Computed values

crystal & space group & theory & result \\
\hline
CrMn$_{2}$Ge & No. 216 & DFT-r2SCAN & average QTAIM charge of Mn 0.29 e; average QTAIM charge of Cr 0.44 e; average QTAIM charge of Ge -1.03 e \\
UPr$_{3}$O$_{6}$Cl$_{3}$ & No. 176 & DFT-r2SCAN & average QTAIM charge of Pr 2.25 e; average QTAIM charge of U 2.91 e; average QTAIM charge of O -1.23 e; average QTAIM charge of Cl -0.76 e \\